DFT results

Within PBE, Pb at the Ga position (site 1 of 2) in indium gallium aluminum phosphide InGa4AlP6 [R3] (1 in every 8 substituted) (remark: doubtful) is found to have a net spin moment of the cell of 0.228 μB and a largest spin moment on one atom of 0.055 μB.
Within rev-vdW-DF2, Nb at the Mo position (next to 6 Te) in Mo2STe3 [P-3m1] (1 in every 12 substituted) (remark: doubtful) is found to have a net spin moment of the cell of 0.183 μB and a largest spin moment on one atom of 0.031 μB.